Simulation summary

We ran HSEsol on Y2Pd4GaGe3 (C222) and found that its near-Fermi-level density of states (DOS, window half-width ≈ 0.4 eV) is 0.383 states/eV per atom.
We ran PBEsol on P substituting for O (site 2 of 2) in CaNi4O8 (R-3m) (12.5% P) and found that its near-Fermi-level density of states (DOS, window half-width ≈ 0.4 eV) is 0.445 states/eV per atom, its spin polarization near the Fermi level is 38.67 % and its net μ_spin per cell is 0.980 μ_B.
When Ti7Al (Fm-3m) is calculated with SCAN, the near-Fermi-level density of states (DOS, window half-width ≈ 0.4 eV) is 1.398 states/eV per atom.
We ran OFR2 on Sr2CaRuO6 (Fm-3m, no. 225) (remark: not the ground state) and found that its near-Fermi-level density of states (DOS, window half-width ≈ 0.4 eV) is 0.341 states/eV per atom, its spin polarization near the Fermi level is 74.34 % and its largest atomic spin magnetic moment is 1.293 μ_B.
When a neutral vacancy on the Mo sublattice (site 1 of 2) in Nb2Mo3N5 (P-6m2, no. 187) (supercell of 40 atoms) is calculated with SG4, the near-Fermi-level density of states (DOS, window half-width ≈ 0.4 eV) is 0.384 states/eV per atom.
When a Cd dopant on an In site in Ag7In (Fm-3m, no. 225) (substituted fraction x = 1/4) is calculated with r²SCAN+rVV10, the near-Fermi-level density of states (DOS, window half-width ≈ 0.4 eV) is 0.245 states/eV per atom.
When Y4Ga3Al (Pmm2, no. 25) is calculated with r²SCAN+rVV10, the near-Fermi-level density of states (DOS, window half-width ≈ 0.4 eV) is 0.714 states/eV per atom.
When Sn3PtS5Te3 (Cm, no. 8) is calculated with PBEsol, the near-Fermi-level density of states (DOS, window half-width ≈ 0.4 eV) is 0.228 states/eV per atom.
When a Bi dopant on a Mo site in A15 Mo3Ge (substituted fraction x = 1/24) is calculated with PBEsol, the near-Fermi-level density of states (DOS, window half-width ≈ 0.4 eV) is 0.541 states/eV per atom.
When neutral Co on the Ag site in NbCo4Ag (F-43m, no. 216) (supercell of 24 atoms) is calculated with r²SCAN, the near-Fermi-level density of states (DOS, window half-width ≈ 0.4 eV) is 0.999 states/eV per atom, the spin polarization near the Fermi level is -50.70 %, the net μ_spin per cell is 24.97 μ_B and the largest atomic spin magnetic moment is 1.831 μ_B.
When a Si dopant on an Al site in Fe5Al (P4/mmm, no. 123) (substituted fraction x = 1/4) is calculated with PBEsol, the near-Fermi-level density of states (DOS, window half-width ≈ 0.4 eV) is 1.122 states/eV per atom, the spin polarization near the Fermi level is 24.25 %, the net μ_spin per cell is 35.38 μ_B and the largest atomic spin magnetic moment is 2.259 μ_B.
We ran optPBE-vdW on a W dopant on a Ta site (site 2 of 4) in Ta4Nb4CN3 (P3m1, no. 156) (substituted fraction x = 1/16) and found that its near-Fermi-level density of states (DOS, window half-width ≈ 0.4 eV) is 0.429 states/eV per atom.
We ran r²SCAN on a N dopant on a C site in Mn2ZnC (P63/mmc, no. 194) (N doping level: 12.5%) and found that its near-Fermi-level density of states (DOS, window half-width ≈ 0.4 eV) is 0.388 states/eV per atom, its spin polarization near the Fermi level is -35.34 %, its net μ_spin per cell is 36.58 μ_B and its largest atomic spin magnetic moment is 2.568 μ_B.
We ran SCAN on Pt3AuAs8 (R-3, no. 148) and found that its near-Fermi-level density of states (DOS, window half-width ≈ 0.4 eV) is 0.290 states/eV per atom.
We ran r²SCAN on La4AlGa3 (C2/m, no. 12) and found that its near-Fermi-level density of states (DOS, window half-width ≈ 0.4 eV) is 0.557 states/eV per atom, its G_Hill is 35.62 GPa, its polycrystalline Young's modulus (Hill) is 88.84 GPa, its energy relative to the composition-weighted average of LaAl and LaGa in their Cmcm forms is -17.20 meV per atom, its ν (Hill average) is 0.247 and its polycrystalline longitudinal sound velocity is 4.060 km s⁻¹.
When Ti6Ge2Pt (P-62m, no. 189) is calculated with LDA, the near-Fermi-level density of states (DOS, window half-width ≈ 0.4 eV) is 1.059 states/eV per atom.
We ran HSE12s on I substituting for Se (next to 3 Hf) in Hf3TiSe6Te2 (P2/m) (1 in 24) and found that its near-Fermi-level density of states (DOS, window half-width ≈ 0.4 eV) is 0.236 states/eV per atom.
When Au substituting for Pt in SrMg2PtSi (I4mm) (1 in 5) is calculated with r²SCAN, the near-Fermi-level density of states (DOS, window half-width ≈ 0.4 eV) is 0.377 states/eV per atom.
We ran PBEsol on a S dopant on an O site (3-fold site) in Ni5O8 (R-3m, no. 166) (substituted fraction x = 1/16) (remark: doubtful) and found that its near-Fermi-level density of states (DOS, window half-width ≈ 0.4 eV) is 0.359 states/eV per atom, its net μ_spin per cell is 0.000 μ_B and its largest atomic spin magnetic moment is 1.314 μ_B.
When a Nb dopant on a Ta site (11-fold site) in TaRuB (Pmma, no. 51) (substituted fraction x = 1/12) is calculated with r²SCAN+SOC (remark: doubtful: the cells may differ in a second way, such as a distortion that only some of them made, so their differences needn't come from the stated change), the near-Fermi-level density of states (DOS, window half-width ≈ 0.4 eV) is 0.457 states/eV per atom.
When a Ge dopant on an Al site (next to 6 Al, 2 Pt and 6 Rh) in Rh5PtAl6 (C2/m, no. 12) (substituted fraction x = 1/18) is calculated with r²SCAN+SOC, the near-Fermi-level density of states (DOS, window half-width ≈ 0.4 eV) is 0.302 states/eV per atom.
When a neutral vacancy on the Ca sublattice in Ca2Mg5As3N2 (I4/mmm, no. 139) (supercell of 24 atoms) is calculated with HSE06, the near-Fermi-level density of states (DOS, window half-width ≈ 0.4 eV) is 0.470 states/eV per atom.
We ran MS-PBEl on Sc12GaAl3 (P4/mmm, no. 123) and found that its near-Fermi-level density of states (DOS, window half-width ≈ 0.4 eV) is 1.253 states/eV per atom.
When a Pd dopant on a Mn site in AlB2-type manganese diboride (substituted fraction x = 1/8) is calculated with r²SCAN+rVV10 (remark: not the ground state), the near-Fermi-level density of states (DOS, window half-width ≈ 0.4 eV) is 0.383 states/eV per atom, the spin polarization near the Fermi level is 55.50 %, the net μ_spin per cell is 20.95 μ_B and the largest atomic spin magnetic moment is 3.145 μ_B.
When ScHfIrRh (F-43m, no. 216) is calculated with HSE12s, the near-Fermi-level density of states (DOS, window half-width ≈ 0.4 eV) is 0.513 states/eV per atom.
When cubic dizirconium carbide is calculated with LDA, the near-Fermi-level density of states (DOS, window half-width ≈ 0.4 eV) is 0.469 states/eV per atom.
We ran HSE06 on Hf4NiSi (I422, no. 97) and found that its near-Fermi-level density of states (DOS, window half-width ≈ 0.4 eV) is 0.728 states/eV per atom.
We ran LAK on IrO2 (P42/mnm) and found that its near-Fermi-level density of states (DOS, window half-width ≈ 0.4 eV) is 0.496 states/eV per atom.
We ran PBEsol on a neutral vacancy on the Al sublattice (next to 8 Al, 2 Mo and 2 Ta) in TaNbMoAl9 (Fmm2, no. 42) (supercell of 36 atoms) and found that its near-Fermi-level density of states (DOS, window half-width ≈ 0.4 eV) is 0.214 states/eV per atom.
We ran MS-PBEl on CuAl2Ru2 (P4/m, no. 83) and found that its near-Fermi-level density of states (DOS, window half-width ≈ 0.4 eV) is 0.604 states/eV per atom.
When a vanadium dopant on a Mn site in ScHfMn4 (F-43m, no. 216) (substituted fraction x = 1/16) is calculated with PBEsol, the near-Fermi-level density of states (DOS, window half-width ≈ 0.4 eV) is 1.165 states/eV per atom, the net μ_spin per cell is 4.976 μ_B and the largest atomic spin magnetic moment is 0.524 μ_B.
We ran optB88-vdW on neutral Pd on the Sn site (site 3 of 3) in Sr2Pd3InSn4 (P-4m2, no. 115) (supercell of 30 atoms) and found that its near-Fermi-level density of states (DOS, window half-width ≈ 0.4 eV) is 0.474 states/eV per atom.